First-principles data

crystal  case  functional  remark  E_FS relative to neutral site + H₂(g) [eV]
ordinary Si–O bond near the interface between the SiO₂ film and the polar surfaces of Al₀.₂₅Ga₀.₇₅N  1.4 Å into the amorphous SiO2 from interface 2, the N face, (000-1), of Al0.25Ga0.75N against SiO2, total charge 0, reaction: Si-O + H2 → Si-H + H-O  r²SCAN+rVV10  one path at one site in one model; the bonds that change differ from those named; the products have a lower arrangement; not checked against measurements  1.73